DFT results

With vdW-DF-cx, we obtain for Co<sub>7</sub>Sn (Fm-3m) a magnetization M of 1.21 μ_B/atom. Calculations on Nb<sub>2</sub>W<sub>2</sub>CN<sub>2</sub> (P1) with r²SCAN yield a mass density of 12.14 g/cm³, an average nearest-neighbour interatomic distance of 2.126 Å, an a-axis length of 5.284 Å, a lattice parameter b of 5.304 Å and a lattice constant c of 6.130 Å. Calculations on HfCr3C2N2 (C2/m) with PBEsol+DMFT yield a long-time d-shell moment in the paramagnet (maximum over sites) of 0.493 μ_B, a max. instantaneous d moment of 1.956 μ_B and a quasiparticle mass enhancement of 1.545. With r²SCAN, we obtain for chalcopyrite CdSnAs<sub>2</sub> (I-42d) (-1% uniaxial deformation along [100]) an atomic volume of 28.3 Å3/atom. With MACE-MPA-0 (machine-learned potential), we obtain for c-ZrO<sub>2</sub> a bulk modulus B<sub>0</sub> of 231 GPa. Experiment gives ZrO2 (cubic, Fm-3m) a bulk modulus of 239 GPa (film, nanostructure, nanocrystalline, 5-10 nm grains, stabilizer-free, derived from indentation, nanoindentation). Calculations on Nb4Mo3Ni2 (P-3m1) (-2.25% uniaxial strain along [1-100], other dimensions held) with r²SCAN yield an average nearest-neighbour interatomic distance of 2.616 Å, a minimum distance from Nb to its nearest neighbors of 2.601 Å and a d<sub>max</sub> from Nb to its first coordination shell of 3.180 Å. Calculations on Au<sub>6</sub>CuAl<sub>2</sub> (C2/m) with r²SCAN (remark: doubtful) yield a lattice constant c of 7.665 Å. Calculations on cubic perovskite TlNiF<sub>3</sub> with HSE06 (remark: not the ground state) yield a G<sub>VRH</sub> of 36.89 GPa, a VRH Young's modulus of 96.07 GPa, an elastic modulus C<sub>11</sub> of 128.5 GPa, an elastic modulus C<sub>12</sub> of 57.13 GPa, an elastic modulus C<sub>44</sub> of 37.70 GPa and a max. atomic spin moment m<sub>s</sub> of 1.831 μ_B. With LDA, we obtain for a freestanding sheet of Ti<sub>4</sub>Se<sub>3</sub>Te<sub>5</sub> an average DOS within approximately ±0.2 eV of the Fermi level of 0.441 states/eV per atom. With r²SCAN, we obtain for Sr<sub>2</sub>Mg<sub>2</sub>ZnHg<sub>3</sub>Si<sub>4</sub> (Cm) an average DOS within approximately ±0.4 eV of the Fermi level of 0.156 states/eV per atom, a G<sub>VRH</sub> of 23.98 GPa, a VRH Young's modulus of 63.08 GPa, a Voigt-Reuss-Hill Poisson ratio ν<sub>VRH</sub> of 0.315, a v<sub>L</sub> (polycrystal) of 3.759 km/s and a v<sub>t</sub> (polycrystal) of 1.952 km/s. With PBEsol, we obtain for Sc<sub>2</sub>MnS (Cmcm) a ΔH<sub>f</sub> of -0.96 eV per atom. With PBEsol, we obtain for Nb<sub>5</sub>Pt (C2/m) a bulk modulus B<sub>0</sub> of 207 GPa. Calculations on Nb<sub>8</sub>Cu (I4/mmm) with GFN1-xTB (tight binding) yield a bulk modulus B<sub>0</sub> of 91 GPa. With r²SCAN, we obtain for NbPt<sub>5</sub>Zn<sub>2</sub> (I4/mmm) an atomic volume of 15.0 Å3/atom. Calculations on TaSn2PtS8 (P2/m) (+1% biaxial strain in the (001) plane) with rev-vdW-DF2 yield an atomic volume of 21.6 Å3/atom. Calculations on Au6InAl (P4/mmm) (on the lattice of Pt6InAl) with MACE-MPA-0 (machine-learned potential) yield a lowest Γ-point phonon frequency excluding acoustic modes (imaginary reported as negative) of 63.38 cm⁻¹. With PBEsol, we obtain for Ti<sub>2</sub>CuAl (P2<sub>1</sub>/m) (+2.4% uniaxial deformation along [100]) an average DOS within approximately ±0.2 eV of the Fermi level of 0.750 states/eV per atom, a total energy per atom referenced to zero strain of 2.714 meV per atom and an applied uniaxial stress (σ > 0 for tension) of 2.708 GPa. Calculations on Fe<sub>6</sub>CoAl (P4/mmm) with SevenNet-l3i5 (machine-learned potential) yield a G<sub>VRH</sub> of 69.56 GPa, a VRH Young's modulus of 188.6 GPa, an elastic modulus C<sub>11</sub> of 337.6 GPa, an elastic modulus C<sub>12</sub> of 100.1 GPa, an elastic modulus C<sub>13</sub> of 209.2 GPa and an elastic modulus C<sub>33</sub> of 250.8 GPa. With mBJ, we obtain for ZnS (P3m1) a m<sub>e</sub>* of 0.27 m0. In experiments on ZnS (hexagonal (C6v)), the electron mass is 0.28 m_e (single crystal). With HSE06, we obtain for Y<sub>2</sub>Pd<sub>6</sub>In (P-3m1) an atomic volume of 18.9 Å3/atom. With r²SCAN, we obtain for Mn<sub>2</sub>CoPt<sub>2</sub>Ni (P4mm) (remark: not the ground state) a mass density of 12.56 g/cm³, an average nearest-neighbour interatomic distance of 2.589 Å, an a-axis length of 2.811 Å, a lattice constant c of 10.33 Å and a mean distance d<sub>avg</sub> of the 12 nearest atoms from the Mn site of 2.720 Å. With r2SCAN+D4, we obtain for CO2-III (Cmce) (at 1 GPa) a directional harmonic mean hole mass ⟨1/m<sub>h</sub>*⟩⁻¹ of 2.477 m0. With r²SCAN, we obtain for La4Ge2SSe (Cmmm) (at 2 GPa) an a-axis length of 8.612 Å, a lattice parameter b of 12.15 Å, a lattice constant c of 4.304 Å, a mass density of 5.989 g/cm³, an average nearest-neighbour interatomic distance of 3.023 Å and a minimum distance from La to its nearest neighbors of 3.009 Å. Calculations on Ag<sub>2</sub>HgSiS<sub>2</sub>Te<sub>2</sub> (C2) with PET-MAD-S 1.6 (machine-learned potential) yield a bulk modulus B<sub>0</sub> of 41 GPa. With SevenNet-0 (machine-learned potential), we obtain for BaSrSbBr (R3m) (on the lattice of BaSrSbI) a G<sub>VRH</sub> of 5.68 GPa, a VRH Young's modulus of 15.69 GPa, an elastic modulus C<sub>11</sub> of 42.01 GPa, an elastic modulus C<sub>12</sub> of 18.44 GPa, an elastic modulus C<sub>13</sub> of 13.47 GPa and an elastic modulus C<sub>33</sub> of 29.26 GPa. With revM06, we obtain for ZnN<sub>3</sub> (P2<sub>1</sub>/c) (in the HgN<sub>3</sub> lattice) (remark: doubtful: a control may not isolate what it is meant to, or may not be quite as described) a calculated direct band gap of 4.915 eV. With HSE06, we obtain for Zr<sub>2</sub>Ni<sub>3</sub> (Cmce) an average DOS within approximately ±0.2 eV of the Fermi level of 0.770 states/eV per atom. Calculations on Y<sub>2</sub>Hf<sub>2</sub>Co<sub>3</sub> (R-3m) with TM yield a calculated electronic band gap of 0.00 eV. Calculations on SrCdCr<sub>2</sub>O<sub>8</sub> (I-4m2) with SCAN+rVV10 yield an atomic volume of 14.1 Å3/atom. Calculations on Ge<sub>6</sub>Se<sub>5</sub>Te (C2/m) with BLYP yield an atomic volume of 27.6 Å3/atom. With PBEsol, we obtain for TaTi3V6W2 (R-3m) (R-3m order with 12% unlike pairs) a ΔH<sub>f</sub> of -0.01 eV per atom. With PBEsol, we obtain for CoMnNi<sub>4</sub> (Pm) an atomic volume of 10.6 Å3/atom.